formula, space group, case, method, remark, result
strontium silver arsenide Sr2AgAs, Fm-3m, -, MS2, -, heat of formation -0.69 eV/atom
SrSnSe2, Cm, -, HSE06, -, lattice parameter along the a axis 6.224 Å; b 6.165 Å; unit-cell edge length c 6.253 Å; density ρ 5.042 g cm⁻³; mean nearest-neighbour (NN) spacing 2.855 Å; β (conventional cell) 90.12 °
indium gallium antimonide InGaSb2, Cm, -, PBEsol, -, lowest zone-center optical phonon frequency (negative if imaginary) 27.87 cm-1
La3Sc2P4As, Immm, -, r2SCAN, -, cell volume per atom 24.8 Å³/atom
K2ZnGeO4, I-4, -, PBEsol, -, hole conductivity effective mass (directional harmonic mean) 2.460 m0; VRH shear modulus G 24.73 GPa; VRH-averaged elastic modulus E 65.38 GPa; elastic modulus C11 133.7 GPa; elastic modulus C12 40.45 GPa
double perovskite NaLa2TaO6, -, biaxially strained by -1.6% in the (010) plane, HSE12s+SOC, -, computed bandgap 5.93 eV
ZrSiC2, Pmn21, -, PBEsol, without LO-TO splitting, ω_max(Γ) 852 cm-1
HfTaAu, P4/nmm, -, MACE-MPA-0 (machine-learned potential), -, heat of formation -0.35 eV/atom